reconstructed F-terminated a-Al$_2$O$_3$ surface, one impact of a neutral 25 eV H atom, perpendicular incidence, target point 0.1 Å from the highest Al, line 0.84 Å from F lying 1.3 Å above the top and 0.10 Å from Al lying at the top, substrate at 0 K, depth zero at the host's highest atom and negative above it by r²SCAN molecular dynamics (remark: one trajectory, not a mean; a learned potential made the glass) → substrate kinetic energy E$_k$ at 5.6 fs 0.90 eV, substrate kinetic energy E$_k$ at 6.6 fs 2.51 eV, substrate kinetic energy E$_k$ at 8.6 fs 2.61 eV, substrate kinetic energy E$_k$ at 10.5 fs 2.24 eV, substrate kinetic energy E$_k$ at 11.5 fs 2.04 eV, substrate kinetic energy E$_k$ at 13.4 fs 1.66 eV
SiH(CH$_3$)$_3$* → Si(CH$_3$)$_3$* + H* on Mo(110) precovered with 10.7 O/nm², lateral cell area: 1.12 nm² by optB88-vdW//rev-vdW-DF2 (remark: the same calculation in rev-vdW-DF2 missed its lab check on clean surfaces' barriers; the layer has a lower arrangement that the search missed; the barrier may be too high, as the path starts above the reactants' lowest state; the saddle has no imaginary mode on a rigid slab; any barrier to entering the layer is left out) → E$_{TS}$ − E(gas-phase reactant) -0.33 eV
amorphous gallium zinc oxide with an atomic Ga:Zn ratio of 5:1, O atom (bonded to 3 Ga and 1 Zn; to 3 Ga without the defect; 2.70 Å from the defect) at an O vacancy holding one H (charge -1; as H on metal; the missing O was bonded to 2 Ga and 1 Zn; nearest metals Ga at 1.4 Å, Ga at 1.8 Å, Zn at 2.8 Å, Ga at 3.2 Å and Ga at 3.3 Å) by DFT (r2SCAN) (remark: not checked against measurements; a learned potential made the glass; metals trap two of the electrons; without the cell's charged background, about 0.2 eV higher per unit of positive charge; with the core hole its sign may differ) → initial-state O 1s core-level binding energy shift relative to the O average in the defect-free film 0.01 eV, O 1s BE shift (initial state only, same atom, defective minus pristine) 0.35 eV
aqueous equilibrium [Zn(H2PO4)2(H2O)3] + H2PO4⁻ ⇌ [Zn(H2PO4)3(H2O)3]⁻, ligand, in any protonation state: phosphate by ωB97M-V/SMD//B3LYP-D4 with 12 explicit outer waters (remark: this method missed its lab check; the method's mean absolute error on like measurements is 2.5 log units) → log10 of the stability constant at 25 °C -1.0, standard-state reaction Gibbs free energy (25 °C) 5.8 kJ/mol
NiSi (nickel monosilicide) (Pnma), Ir dopant on a Ni site, chemical potentials bounded by the elemental phases or spontaneous vacancy formation, competing compounds not considered by PBEsol on r²SCAN geometries (remark: not checked against measurements) → Ir impurity formation energy in the Ni-rich limit, referenced to bulk Ir -0.29 eV, Ir impurity formation energy in the Si-rich limit, referenced to bulk Ir -1.47 eV
H transfer to the surface (SiH$_2$I$_2$* → SiHI$_2$* + H*) on the Si-terminated Mo$_3$Si(110) slab with a preadsorbed I layer of 5.9 atoms nm⁻², lateral cell area: 1.35 nm² by RPBE//rev-vdW-DF2 (remark: the layer rearranges into a higher form than its reference, and a lower one may exist; any barrier to entering the layer is left out) → E$_{TS}$ − E(gas-phase reactant) 2.30 eV
beta-silicon nitride, Os dopant on a Si site, charge +1, spin 1/2, about Cs symmetry, nucleus: N with 2 Si at 1.75 Å and 1 Os at 1.96 Å, 1.96 Å from the atom with the most spin by r²SCAN on HSE06 geometries (remark: in a test radical the isotropic part was over 25% off the all-electron value) → ¹⁴N Fermi contact hyperfine constant -1.88 MHz, ¹⁴N anisotropic hyperfine constant b (A∥ = a + 2b) 1.23 MHz
reaction NiCp(NO)* → Ni(NO)* + (Cp)* on Al/Ni-terminated NiAl(110) precovered with 12.8 Al per nm², lateral cell area: 0.94 nm² by RPBE//rev-vdW-DF2 (remark: the surface itself rearranges; the top lies below the separated reactants or products) → E$_{TS}$ − E$_{IS}$, with the adsorbed reactant as initial state -0.03 eV, E$_{TS}$ − E(gas-phase reactant) -1.80 eV